Calculations on Ti2NbNi in P4/mmm with r²SCAN yield an occupation n_3d per Ti atom of 2.9, an EF-referenced center of mass of the occupied Ti 3d partial DOS of -1.78 eV, an occupation n_4d per Nb atom of 4.5, an EF-referenced center of mass of the occupied Nb 4d partial DOS of -1.82 eV, an occupation n_3d per Ni atom of 8.8 and an EF-referenced center of mass of the occupied Ni 3d partial DOS of -2.45 eV.
With r²SCAN, we obtain for Ag2AsS2 in #12 a compression modulus of 47 GPa.
With r²SCAN, we obtain for Hf4RhGa in I422 a C11 of 214 GPa, a C12 of 115 GPa, a C13 of 100 GPa, a C33 of 194 GPa, a C44 of 57.5 GPa and a C66 of 33.8 GPa.
With r²SCAN, we obtain for Cu3RhPu2 in #166 an average volume of plutonium atoms by Bader partitioning of 19.9 Å^3, an average volume of rhodium atoms by Bader partitioning of 18.4 Å^3 and an average volume of copper atoms by Bader partitioning of 14.0 Å^3.
With r²SCAN, we obtain for RbLi2I3O9 in #14 an Eg (r2SCAN, no SOC) of 4.33 eV.
With r²SCAN, we obtain for Zn3Ti3N in #227 a magnetic moment per atom of 0.00 Bohr magnetons per atom.
With r²SCAN, we obtain for α-diterbium trisulfide an average volume of terbium atoms by Bader partitioning of 15.8 Å^3 and an average volume of sulfur atoms by Bader partitioning of 25.8 Å^3.
With r²SCAN, we obtain for pyrochlore lanthanum dititanate in #227 a first-order pressure coefficient of the electronic gap of 14.6 meV/GPa, a calculated bandgap volume deformation potential αV of -2.77 eV, a calculated direct band gap deformation potential ∂Eg,dir/∂ln V of -2.77 eV and a K of 189 GPa.
With r²SCAN+rVV10, we obtain for U2YRb3Te6 in #12 an average volume of rubidium atoms by Bader partitioning of 29.9 Å^3, an average volume of yttrium atoms by Bader partitioning of 16.9 Å^3, an average volume of uranium atoms by Bader partitioning of 24.8 Å^3 and an average volume of tellurium atoms by Bader partitioning of 50.7 Å^3.
With r²SCAN+U, we obtain for Na2BaFeV2O8 in C2/m an average Bader charge of Na of 0.90 e, an average Bader charge of Ba of 1.64 e, an average Bader charge of Fe of 1.57 e, an average Bader charge of V of 2.24 e and an average Bader charge of O of -1.19 e.
Calculations on ZrAuSn2 in P4/nmm with r²SCAN (remark: metallic, and in good metals electrons carry most of the heat) yield a ratio of bulk modulus to shear modulus of 2.36, a longitudinal sound velocity of 3.98 km s⁻¹, a transverse acoustic velocity of 2.07 km s⁻¹, a Debye velocity of 2.32 km s⁻¹, a Debye temperature (ΘD) of 248 K and a minimum lattice contribution to the thermal conductivity of 0.58 W m⁻¹ K⁻¹.
Calculations on Sc2PdCuAl4 in Amm2 with r²SCAN yield an ε′(633 nm) of -2.8 and an Im(ε) at 633 nm of 23.
With r²SCAN+U+rVV10, we obtain for CrLiRb2Cl6 in #164 an enthalpy of formation of -1.95 eV atom⁻¹.
With r²SCAN, we obtain for NiFe3Zr2 in #194 a largest local spin moment inside an integration sphere of 2.50 μ_B.
Calculations on CsAcC2O6 in #15 with r²SCAN yield a C44 of 10.3 GPa, a C55 of 14.6 GPa, a C66 of 53.6 GPa, a C15 of 5.2 GPa, a C25 of -1.4 GPa and a C35 of 6.8 GPa.
Calculations on Sn4Te3S in #166 with r²SCAN+rVV10 yield a C11 of 89.0 GPa, a C12 of 24.8 GPa, a C13 of 36.7 GPa, a C33 of 71.4 GPa, a C44 of 50.2 GPa and a C14 of -21.1 GPa.
Calculations on Co13Ga9 in C2/m with r²SCAN yield a NN Co–Ga separation of 2.39 angstrom and a nearest-neighbour spacing d(Co–Co) of 2.44 angstrom.
With r²SCAN, we obtain for Hf3La4O12 in #2 an energy separation between the two highest valence bands of 0.02 eV.
With r²SCAN+rVV10, we obtain for K2H2Po in #15 a nearest-neighbour spacing d(H–H) of 0.75 angstrom, a NN K–H separation of 3.38 angstrom and a NN K–Po separation of 3.58 angstrom.
Calculations on LiMgPdSn-type AlCoFeTi with r²SCAN yield an occupation n_3p per Al atom of 2.6 and a band center ε_3p − E_VBM of occupied Al states of -3.27 eV.
Calculations on Zn4PdNi2 in #139 with r²SCAN yield an ε′(633 nm) of -10 and an Im(ε) at 633 nm of 15.
Calculations on IrHf2 in #227 with r²SCAN yield a C11 of 246 GPa, a C12 of 127 GPa and a C44 of 48.7 GPa.
With r²SCAN, we obtain for ScMnSi in P-62m an average Bader charge of Sc of 1.52 e, an average Bader charge of Mn of 0.12 e and an average Bader charge of Si of -1.64 e.
Calculations on Sc2IBr3 in #12 with r²SCAN+rVV10 shifted to the HSE06 gap yield a nb(589 nm) of 2.07, a refractive index at 589 nm nearly normal to the bc plane of 2.13 and a refractive index (589 nm, 5° from c) of 2.82.